[r²SCAN] a-InZnO (In:Zn = 1:2), O atom (bonded to 1 In and 2 Zn; 3.86 Å from the defect) at interstitial H (charge -1; as a hydroxyl; nearest metals Zn at 2.3 Å, In at 2.4 Å, Zn at 2.5 Å, Zn at 2.6 Å and In at 3.1 Å) (remark: such values missed their lab check; a learned potential made the glass; it may ionize in a larger cell; metals trap two of the electrons, and in HSE06 such forms are almost never as stable as charge +1; includes a lasting rearrangement of the glass): ¹⁷O quadrupolar coupling constant C_Q = 4.10 MHz, quadrupolar asymmetry parameter ηQ = 0.58
[LAK on r2SCAN geometries] a-InZnO (In:Zn = 1:1), O atom (bonded to 2 In and 3 Zn at 2.14 to 2.35 Å), pristine structure from quench run 5 (remark: such values missed their lab check; a learned potential made the glass): ¹⁷O quadrupolar coupling constant C_Q = 1.68 MHz
[HSE06 on r2SCAN geometries] a-GaZnO (Ga:Zn = 2:1), O atom (bonded to 2 Ga and 1 Zn; 2.98 Å from the defect) at an O vacancy (charge +2; the missing O was bonded to 2 Ga and 1 Zn; nearest metals Zn at 2.4 Å, Ga at 2.5 Å, Ga at 2.8 Å, Ga at 2.9 Å and Zn at 3.3 Å) (remark: such values missed their lab check; a learned potential made the glass): ¹⁷O quadrupolar coupling constant C_Q = 4.54 MHz
[LAK on r2SCAN geometries] non-crystalline In–Ga–Zn oxide with [In]:[Ga]:[Zn] = 2:1:2, O atom (bonded to 2 In and 1 Zn at 2.01 to 2.10 Å), pristine structure from quench run 6 (remark: such values missed their lab check; a learned potential made the glass; the sign means little, as η is near 1): ¹⁷O quadrupolar coupling constant C_Q = -4.08 MHz
[LAK on r2SCAN geometries] a-InGaO (In:Ga = 2:1), O atom (bonded to 3 In and 1 Ga; 3.14 Å from the defect) at an O vacancy holding one H (charge +1; as H on metal; the missing O was bonded to 2 In and 2 Ga; nearest metals In at 1.9 Å, Ga at 2.0 Å, In at 2.1 Å, Ga at 2.9 Å and Ga at 3.6 Å) (remark: such values missed their lab check; a learned potential made the glass; includes a lasting rearrangement of the glass): ¹⁷O quadrupolar coupling constant C_Q = 3.21 MHz
[r²SCAN] amorphous Ga-Zn oxide (Ga:Zn = 1:2), O atom (bonded to 3 Zn; to 4 Zn without the defect; 2.43 Å from the defect) at interstitial H (charge -1; as H on metal; nearest metals Zn at 1.6 Å, Zn at 1.7 Å, Ga at 2.5 Å, Zn at 2.9 Å and Zn at 2.9 Å) (remark: such values missed their lab check; a learned potential made the glass; usually not the lowest form at this charge; includes a lasting rearrangement of the glass; the sign means little, as η is near 1): ¹⁷O quadrupolar coupling constant C_Q = -3.01 MHz, quadrupolar asymmetry parameter ηQ = 0.96
[LAK on r2SCAN geometries] amorphous Ga-Zn oxide (Ga:Zn = 1:5), O atom (bonded to 4 Zn at 1.95 to 2.05 Å), defect-free, quenched sample 4 (remark: such values missed their lab check; a learned potential made the glass): ¹⁷O quadrupolar coupling constant C_Q = -0.61 MHz
[LAK on r2SCAN geometries] a-InZnO (In:Zn = 1:5), O atom (bonded to 1 In and 3 Zn at 1.94 to 2.15 Å), pristine structure from quench run 4 (remark: such values missed their lab check; a learned potential made the glass): ¹⁷O quadrupolar coupling constant C_Q = -3.24 MHz
[LAK on r2SCAN geometries] non-crystalline In–Ga–Zn oxide with [In]:[Ga]:[Zn] = 1:3:2, O atom (bonded to 1 In, 2 Ga and 1 Zn; 2.69 Å from the defect) at an O vacancy holding two H (charge +2; as one H on metal and a hydroxyl; the missing O was bonded to 1 Ga and 3 Zn; nearest metals Zn at 1.8 Å, Zn at 1.9 Å, Ga at 2.2 Å, Zn at 2.9 Å and Ga at 3.3 Å) (remark: such values missed their lab check; a learned potential made the glass; the sign means little, as η is near 1): ¹⁷O quadrupolar coupling constant C_Q = -2.40 MHz
[r²SCAN] a-GaZnO (Ga:Zn = 5:1), O atom (bonded to 3 Ga; 3.45 Å from the defect) at an O vacancy (charge 0; the missing O was bonded to 3 Ga; nearest metals Ga at 1.5 Å, Ga at 1.6 Å, Ga at 2.3 Å, Ga at 3.4 Å and Ga at 3.4 Å) (remark: such values missed their lab check; a learned potential made the glass): ¹⁷O quadrupolar coupling constant C_Q = 3.42 MHz, quadrupolar asymmetry parameter ηQ = 0.72
[r²SCAN] a-InZnO (In:Zn = 5:1), O atom (bonded to 4 In; 3.94 Å from the defect) at interstitial H (charge +1; as a hydroxyl; nearest metals Zn at 2.3 Å, In at 2.4 Å, In at 2.4 Å, In at 2.6 Å and In at 3.7 Å) (remark: such values missed their lab check; a learned potential made the glass): ¹⁷O quadrupolar coupling constant C_Q = 2.00 MHz, quadrupolar asymmetry parameter ηQ = 0.42
[HSE06 on r2SCAN geometries] a-InGaO (In:Ga = 1:5), O atom (bonded to 2 In and 2 Ga; 3.31 Å from the defect) at an O vacancy holding one H (charge -1; as H on metal; the missing O was bonded to 1 In and 2 Ga; nearest metals Ga at 1.6 Å, In at 1.7 Å, Ga at 2.2 Å, Ga at 3.3 Å and In at 3.4 Å) (remark: such values missed their lab check; a learned potential made the glass; metals trap two of the electrons, and in HSE06 such forms are almost never as stable as charge +1; includes a lasting rearrangement of the glass): ¹⁷O quadrupolar coupling constant C_Q = 1.67 MHz